Calculated properties

At the rev-vdW-DF2+SOC level, trigonal N₂SbU₂ [P3̄m1] shows a total magnetic moment per atom of 0.4 μB per atom.
At the PET-OMat-S (machine-learned potential) level, tetragonal BeNaP [P4/nmm] (remark: without LO-TO splitting) shows a highest Γ-point phonon frequency of 576 cm⁻¹.
At the r2SCAN+rVV10 level, a sheet of CoCl3 [R-3] (1 layer) shows an ionization energy of 7.2 eV.
At the AM05 level, a Re_Sr center (17-fold site) in monoclinic O₄SiSr₂ (1 out of 16) shows a total spin moment per cell of 3.001 μB and a highest spin moment of any atom of 2.440 μB.